Simulation summary

When Ni7GeSb2P2 (I4/mmm, tetragonal) is calculated with r2SCAN meta-GGA, the theoretical band gap with spin-orbit coupling is 0.00 eV.